formula, space group, system, method, remark, result, expt.
hexagonal GaInO3, #194, -, HSE, -, computed band gap 3.34 eV, "GaInO3 (β-Ga2O3 type, C2/m): band gap = 3.3 eV (approximate)"
Cu5O2(AsO4)2, P-1, -, r²SCAN+U, without scattering by spins, lattice thermal conductivity along a at 300 K by the Boltzmann equation in r2SCAN+U 3.56 W/(m K); lattice thermal conductivity along b at 300 K by the Boltzmann equation in r2SCAN+U 2.54 W/(m K); lattice thermal conductivity along c at 300 K by the Boltzmann equation in r2SCAN+U 2.61 W/(m K); lattice thermal conductivity in its best direction at 300 K by the Boltzmann equation in r2SCAN+U 4.14 W/(m K); mean lattice thermal conductivity with one isotope of each element at 300 K by the Boltzmann equation in r2SCAN+U 2.78 W/(m K), -
(201) MgSc2Ge2 surface, #127, -, r²SCAN, -, work function 3.95 eV, -
SnBa2Se3F2, #62, "temperature: 300, mass of: Ba, mass: 300.0", "Boltzmann equation in r²SCAN, with Ba's mass set to 300", -, "mean lattice thermal conductivity at 300 K by the Boltzmann equation in r2SCAN, with one element's mass changed 1.32 W/(m K); lattice thermal conductivity in its best direction at 300 K by the Boltzmann equation in r2SCAN, with one element's mass changed 1.57 W/(m K); lattice thermal conductivity in its worst direction at 300 K by the Boltzmann equation in r2SCAN, with one element's mass changed 1.19 W/(m K); ratio of the best direction's lattice thermal conductivity to the worst's at 300 K by the Boltzmann equation in r2SCAN, with one element's mass changed 1.31; mean lattice thermal conductivity with one isotope of each element at 300 K by the Boltzmann equation in r2SCAN, with one element's mass changed 1.34 W/(m K); mean width of the phonons, as a share of their frequency, at 300 K by the Boltzmann equation in r2SCAN, with one element's mass changed 2.36 %", -